Simulation summary

Si3Ge (P-4m2) with B on 0.694% of the Si sites (2.5×10²⁰ cm⁻³), ordered alloy, periodic array of neutral dopants, site beside 4 Si, at the undoped r2SCAN lattice, site symmetry -42m, no spin-orbit coupling by DFT (r2SCAN) (remark: the same calculation in HSE06 missed its lab check; another form is close in energy, and other methods may prefer it) => theoretical doping-induced band gap change between the host-like band edges -0.022 eV
amorphous oxide of In and Ga in the atomic ratio 3:1, O atom (bonded to 3 In and 1 Ga; 3.47 Å from the defect) at an O vacancy holding two H (charge +2; as one H on metal and a hydroxyl; the missing O was bonded to 1 In and 2 Ga; nearest metals In at 1.8 Å, Ga at 1.8 Å, Ga at 2.7 Å, Ga at 2.9 Å and Ga at 3.5 Å) by LAK on r²SCAN geometries (remark: such values missed their lab check; a learned potential made the glass) => ¹⁷O NMR quadrupolar coupling parameter C_Q -2.37 MHz